According to r²SCAN, Bi6AuBa2 (space group Fm-3m, #225) has a magnetic moment of 0.00 μB/atom. At the r2SCAN+rVV10 level, MoCl3 (space group Pmmn, #59) shows a magnetic moment of 0.00 μB/atom. According to GGA-PBE, LiScO2 (space group I41/amd) has a magnetic moment of 0.00 μB/atom. At the GGA-PBE level, Pt2U (space group Cmcm, #63) shows a magnetic moment of 0.00 μB/atom. According to r²SCAN, Na2FeGeS4 (space group I-42m) has a magnetic moment of 0.00 μB/atom. At the r²SCAN level, Sn6SiO8 (space group P63mc, #186) shows a magnetic moment of 0.00 μB/atom. According to r²SCAN, FeVAs2 (space group P21/m, #11) has a magnetic moment of 0.00 μB/atom. According to r2SCAN+rVV10, Ni2K2Cs4O7 (space group C2/m, #12) has a magnetic moment of 0.00 μB/atom. According to GGA-PBEsol, Au2Ac (space group I41/amd, #141) has a magnetic moment of 0.00 μB/atom. According to r²SCAN, UNaF6 (space group Fm-3m, #225) (remark: the magnetic order is undecided) has a magnetic moment of 0.12 μB/atom. At the r2SCAN+rVV10 level, Li2RuCuAs2 (space group P4/nmm) shows a magnetic moment of 0.00 μB/atom. At the r²SCAN level, Lu2CI (space group P63/mmc, #194) shows a magnetic moment of 0.00 μB/atom. According to r²SCAN, Zn2Cu3Zr2 (space group R-3m, #166) has a magnetic moment of 0.00 μB/atom. According to r2SCAN+U, CoNiF6 (space group P21/c, #14) has a magnetic moment of 0.38 μB/atom. At the r2SCAN+U level, Th8Mo4O49P8 (space group P1, #1) shows a magnetic moment of 0.00 μB/atom. At the r2SCAN+U level, CrCsF5 (space group Immm, #71) shows a magnetic moment of 0.00 μB/atom.